Calculated properties

When trigonal ZrNb2C3 (zirconium niobium carbide) (space group P-3m1) is calculated with r2SCAN, the relative spread of the superconducting gap over the Fermi surface (r2SCAN, with any SOC correction) is 20 %, the intrinsic London penetration depth from r²SCAN, with any correction for spin-orbit coupling is 48 nm, the ξ0 (clean limit, r2SCAN + any SOC correction) is 66 nm, the λep⟨(ħω)²⟩ in r²SCAN, including any correction for spin–orbit coupling is 1233 meV² and the ω_log (r2SCAN, with any SOC correction) is 29.0 meV.